Computed values

orthorhombic Co₄LaRu(131) (#65)
functional: PBEsol
work function φ: 3.88 eV

InPaO4 (P21212)
functional: HSE06
theoretical band-gap energy: 4.60 eV

MnNbPO2(PO4) (P21/c)
functional: r2SCAN+U+rVV10
average volume per atom: 12.8 A^3/atom

cubic O₃Te (#204)
functional: r²SCAN
r2SCAN-calculated ε_inf: 4.45

tetragonal Ge₂InY₂ (#127)
functional: r²SCAN
average volume per atom: 22.8 A^3/atom

cubic ordered Mg₀.₂₅Zn₀.₇₅Se (#215)
functional: r²SCAN
ρ_calc: 4.71 g/cc
E_hull (compound itself excluded from the hull): 14 meV/atom
atomisation energy per atom: 3.02 eV per atom

ZrMnAu2 (P4/mmm)
functional: r²SCAN
average volume per atom: 18.1 A^3/atom

tetragonal ITe₂Tl₅ (#140)
functional: r2SCAN+rVV10
formation enthalpy: -0.46 eV per atom
expt.: formation enthalpy = -301.1 kJ/mol (298 K, EMF)